First-principles data

Q: What does r²SCAN give for NbCo3Rh4 (P4/mmm)?
A: The cell volume per atom is 13 A^3/atom.